Simulation summary

## Sr4HgSi (Pmn21)
r2SCAN results
magnetization M: 0.0 μB/atom

## LiTi8C7O2 (P-3m1)
r2SCAN results
magnetization M: 0.0 μB/atom

## Sc2O3 (scandium sesquioxide) (R-3c)
HSE06 results
magnetization M: 0.0 μB/atom

## KScO2 (R-3m)
r2SCAN results
magnetization M: 0.0 μB/atom

## CaLaAgSe2S (Pnma)
r2SCAN results
magnetization M: 0.0 μB/atom

## SrErS2 (R-3m)
r2SCAN results
remark: 4f moments left out
magnetization M: 0.0 μB/atom

## TaNbVIr3Ge3 (Imm2)
r2SCAN results
magnetization M: 0.0 μB/atom

## CaMg4SnBi2 (Amm2)
HSE06 results
magnetization M: 0.0 μB/atom

## Pb3Zn3W2O12 (Ia-3d)
r2SCAN+U results
magnetization M: 0.0 μB/atom

## CoAsTe (P21/c)
r2SCAN+rVV10 results
magnetization M: 0.0 μB/atom

## Sr7YO8 (Fm-3m)
r2SCAN+rVV10 results
magnetization M: 0.0 μB/atom

## Ta3Ir4In2Sb3 (P-43m)
r2SCAN+rVV10 results
magnetization M: 0.0 μB/atom